Simulation summary

La2MnC2 (space group No. 12); r²SCAN; V/N: 18 Å3/atom
Ba2Pt2Ge (space group No. 15); r²SCAN; absorptive part ε_2 of the interband dielectric function averaged from 800 to 2500 nm: 27
BiScSe (space group No. 129); r²SCAN+rVV10; V_zz(Bi): -60.7 ×10²¹ V/m²; EFG asymmetry parameter η at the Bi site: 0.00; abs(C_Q) for Bi: 620 MHz; frequency of the uppermost Bi NQR line: 103 MHz; V_zz(Sc): -1.05 ×10²¹ V/m²; EFG asymmetry parameter η at the Sc site: 0.00
MnAu3Al2 (space group No. 65); r²SCAN; V/N: 16 Å3/atom
Ni2RhGa (space group No. 123); r²SCAN; G: 68.0 GPa; Young's modulus (Y): 184 GPa; Poisson's ratio: 0.35; D_calc: 9.92 g/cm³; bulk modulus (K): 202 GPa; universal anisotropy factor A_U: 4.6
Cd3In2S6 (space group No. 146); r²SCAN+rVV10; formation enthalpy: -0.7 eV atom⁻¹
YHfSbO6 (space group P-31c); r²SCAN shifted to the HSE06 gap; absorption threshold for vertical transitions at α = 1 μm⁻¹: 5.73 eV; theoretical absorption onset energy minus bandgap: 0.24 eV; absorption threshold for vertical transitions at α = 10 μm⁻¹: 6.08 eV; direct optical absorption coefficient α at λ = 589 nm: 0.00 per μm; ideal solar cell efficiency for a 0.5 μm thick absorber with direct absorption only: 0.0 %
CaCd4O5 (space group No. 87); HSE; theoretical minimum vertical gap between the valence and conduction bands: 2.59 eV; theoretical E_g^SOC: 1.62 eV